| crystal | symmetry | case | functional | remark | result |
|---|---|---|---|---|---|
| CuMgInTe3 | Cm, No. 8 | - | AMSET without the carriers' screening of phonons (r2SCAN's bands fitted to HSE06's, with spin-orbit coupling) | - | mobility of holes at 600 K by AMSET 33 cm²/(V s); peak power factor with holes at 600 K by AMSET 17.4 μW/(cm K²); Seebeck coefficient with 10¹⁹ holes per cm³ at 600 K by AMSET 376 μV/K; peak figure of merit with holes at 600 K for an assumed lattice 0.59; mobility of holes at 600 K by AMSET along the second-best axis 29 cm²/(V s); rate at which polar phonons scatter holes in the pure crystal at 600 K 86.2 per ps |
| SrLaMnNbO6 | Pc, No. 7 | (10-1) slab | r2SCAN+U | - | surface energy 1.2 J/m² |
| delafossite CuAlO2 | R-3m, No. 166 | temperature: 600, doping: 21 | r2SCAN with spin-orbit coupling | - | conductivity mass with 10²¹ electrons per cm³ at 600 K 0.97 mₑ; peak power factor with electrons at 600 K for 10 fs 13.4 μW/(cm K²); peak power factor with electrons at 600 K for 10 fs along the best axis 28.1 μW/(cm K²); conductivity mass with 10²¹ holes per cm³ at 600 K 2.34 mₑ; peak power factor with holes at 600 K for 10 fs 94.9 μW/(cm K²); peak power factor with holes at 600 K for 10 fs along the best axis 131.1 μW/(cm K²) |
| NiH2 | Fm-3m, No. 225 | - | DFT (r2SCAN) | - | net magnetic moment 0.0 μB per atom |
| TiCrRe2 | Fm-3m | - | r2SCAN, from the optical spectrum | - | plasma energy of the free electrons 3.53 eV |
| CuAl4O8H3 | R-3m, No. 166 | - | DFT (r2SCAN) | - | bulk modulus 188 GPa |
| CaIn4Te3 | I4/mcm | (101) surface | DFT (r2SCAN) | perhaps lowered by a distortion | surface energy 0.3 J/m² |
| Mg2ZrSnO6 | R3, No. 146 | - | DFT (r2SCAN) | - | calculated band gap 4.2 eV |